DFT results

Co7Fe [No. 47] | PET-OMat-S (machine-learned potential) | modulus of rigidity (Hill average) 86.61 GPa | Young's modulus E in the Hill approximation 222.6 GPa | ΔE (vs. Fm-3m phase) 5.26 meV/atom | isotropic Poisson ratio (VRH) 0.285 | vL (polycrystal) 5.704 km/s | polycrystalline transverse sound velocity 3.127 km/s
CaMg3La2Ir4 [C222] | hybrid DFT (HSE06) | density of states N(E) averaged over approximately EF ± 0.2 eV 0.351 states/eV per atom
SnGeSeTe [No. 6] | r²SCAN+rVV10 | V/N 28.0 Å³ per atom
Au2BaAs2 [No. 11] | r²SCAN+rVV10 | density of states N(E) averaged over approximately EF ± 0.2 eV 0.386 states/eV per atom
C8H24N6NiO4 [No. 2] | HSE06+SOC | highest spin moment of any atom 1.632 Bohr magnetons | maximum on-site orbital magnetic moment (absolute value) 0.126 Bohr magnetons
Al6Cu3Ru [No. 156] | DFT-PBEsol | V/N 14.8 Å³ per atom
CsRbK2Sr4Bi4 [I4mm], -0.8% biaxial strain in the (001) plane | GLLB-SC | orientationally averaged effective hole mass (harmonic average) 1.040 m₀
Mn4PbSe2Te3 [No. 119] | PET-OMat-S (machine-learned potential) (remark: without LO-TO splitting) | highest phonon wavenumber at q = 0 (without LO–TO splitting) 192 cm-1
AuZr4 [No. 12] | OFR2 | density of states N(E) averaged over approximately EF ± 0.2 eV 1.110 states/eV per atom
TiHf2O [No. 9] | MACE-MPA-0 (machine-learned potential) | lowest optical phonon frequency at Γ (imaginary shown as negative) 62.52 cm-1
MnAlB [Cmmm] | optB86b-vdW (remark: doubtful: it includes the strain energy of another functional's geometry) | formation energy per atom -0.40 eV atom⁻¹
CoCaGe [No. 129], external pressure of 3 GPa | DFT (r2SCAN) | V/N 17.9 Å³ per atom
Ga3PAs2 [No. 12], C2/m-ordered, unlike-pair fraction 50% | DFT (LDA) (remark: doubtful: it includes the strain energy of another functional's geometry) | E − E(C2/m order, 56% unlike pairs) -4.177 meV/atom
C8H4P2 [No. 14] | HSE06+D3 | V/N 15.1 Å³ per atom
Mg2AgAlTe4 [I-42m], -1% biaxial strain in the (100) plane | hybrid DFT (HSE06) | lattice parameter c 12.35 Å | ρ 4.500 g/cm3 | average nearest-neighbour interatomic distance 2.687 Å | shortest Te nearest-neighbour distance 2.621 Å | maximum first-shell Te–neighbour separation r_max 2.826 Å | ε⊥ (normal to the (100) plane) 1.272 %
GaTi3 [No. 139] | LDA (VWN) | density of states N(E) averaged over approximately EF ± 0.2 eV 0.964 states/eV per atom | average Fermi velocity 2.497 10⁵ m/s
Zn2NiCo11Ru2 [No. 139], -1% equibiaxial strain in (001) | PET-OMat-S (machine-learned potential) | V/N 11.3 Å³ per atom
CsMnO2 [Fd-3m] | MACE-MPA-0 (machine-learned potential) | modulus of rigidity (Hill average) 12.10 GPa | Young's modulus E in the Hill approximation 34.08 GPa | stiffness matrix element C11 65.94 GPa | stiffness matrix element C12 59.82 GPa | stiffness matrix element C44 27.37 GPa | isotropic Poisson ratio (VRH) 0.408
CoAlWTi3 [No. 38] | DFT (r2SCAN) | ρ 7.477 g/cm3 | average nearest-neighbour interatomic distance 2.659 Å | lattice parameter along the a axis 6.154 Å | b lattice parameter 4.472 Å | lattice parameter c 13.34 Å | average distance from the W site to the atoms in its nearest-neighbour shell 2.800 Å
Sn4CuNi2 [No. 166] | DFT-PBEsol | density of states N(E) averaged over approximately EF ± 0.2 eV 0.350 states/eV per atom | modulus of rigidity (Hill average) 46.69 GPa | Young's modulus E in the Hill approximation 121.6 GPa | stiffness matrix element C11 155.9 GPa | stiffness matrix element C12 78.11 GPa | stiffness matrix element C13 70.82 GPa
VSi4C5 [R3m] | MACE-MPA-0 (machine-learned potential) | bulk modulus 193 GPa
GeTiO3 [No. 99], external pressure of 12 GPa | hybrid DFT (HSE06) | volume change -13.08 %
Hg2CdS2Se [No. 36] | DFT-PBEsol | formation energy per atom -0.31 eV atom⁻¹
GaCu6Sb [No. 25], external pressure of 10 GPa | r²SCAN+D3(BJ) | density of states N(E) averaged over approximately EF ± 0.2 eV 0.246 states/eV per atom
zinc tetraborate (ZnB4O7) [No. 63] | DFT (LDA) (remark: doubtful: it includes the strain energy of another functional's geometry) | formation energy per atom -2.60 eV atom⁻¹
GaIn5NAs5 [No. 8] | DFT-PBEsol | density of states N(E) averaged over approximately EF ± 0.4 eV 0.133 states/eV per atom
BaCd3O4 [Cmmm] | PET-OMat-S (machine-learned potential) (remark: without LO-TO splitting) | highest phonon wavenumber at q = 0 (without LO–TO splitting) 497 cm-1
CuCdHgGaS4 [I-4] | PET-OMAD-S (machine-learned potential) (remark: without LO-TO splitting) | highest phonon wavenumber at q = 0 (without LO–TO splitting) 319 cm-1
manganese metagermanate (MnGeO3) [No. 155] | DFT-PBEsol (remark: not the ground state; without LO-TO splitting) | highest phonon wavenumber at q = 0 (without LO–TO splitting) 646 cm-1
Cd4SeTe3 [No. 156] | TM | formation energy per atom -0.37 eV atom⁻¹
SnPtCd2 [No. 36] | DFT (r2SCAN) | ρ 10.62 g/cm3 | average nearest-neighbour interatomic distance 2.774 Å | lattice parameter along the a axis 4.038 Å | b lattice parameter 9.761 Å | lattice parameter c 8.547 Å | average distance from the Cd site to the atoms in its nearest-neighbour shell 3.184 Å
FeRuIrMgC [No. 47] | DFT-PBEsol (remark: not the ground state; without LO-TO splitting) | highest phonon wavenumber at q = 0 (without LO–TO splitting) 613 cm-1